Computed values

According to DD-r²SCAN, a vacancy of Cd in zinc-blende CdTe (space group F-43m) (net spin 0 μB at charge 0 and 1 μB at charge -1) (remark: one charge is never the lowest (negative U)) has an E(0/1−) - E$_{VBM}$ of 0.60 eV and an E$_{CBM}$ - E(0/1−) of 1.20 eV.
At the PBEsol on rescaled r²SCAN geometries level, a free-standing 1.76 nm thick (100) film of AlNb$_3$ (space group #223) (13 atomic layers, both faces Al/Nb-terminated, 300 K, current along the more conductive in-plane <100> axis) (remark: not checked against measurements; functionals differ widely on its moments) shows a ballistic electrical conductance per unit transverse length of 10.6 G₀/nm, a specific ballistic conductance G$_b$/A of 0.471 ×10¹⁵ S/m², a specific ballistic conductance (G/A) divided by its bulk value of 0.487 and a conductivity normalised by its bulk value at the same constant τ of 0.307.
According to rev-vdW-DF2, N2H4 adsorbed on Ru(10-15) precovered with 2.4 Me-amd per nm² (1.69 nm² cell, Me-amd: N,N'-dimethylacetamidinate) has a shortest N–Ru bond length between adsorbate and surface of 2.18 angstrom, an adsorbate N–H bond length of 1.03 angstrom and a d(N–N) in the adsorbate of 1.48 angstrom.
According to r²SCAN-D4/SMD//B3LYP-D4, acidic Si–O hydrolysis (cluster: SiF$_3$-OSiH$_3$, model for: SiO$_2$, etchant: aq. H$_3$O⁺) (1 further explicit water, etchant at 1 mol/L, associative path) (remark: this method missed its lab check; the change with temperature is unreliable; with so few waters the barrier may be far off) has a log10(k$_{Eyring}$/s⁻¹) per bond at 80 °C with 1 mol/L etchant of -4.6 and a log10(k$_{Eyring}$/s⁻¹) per bond at 160 °C with 1 mol/L etchant of -3.0.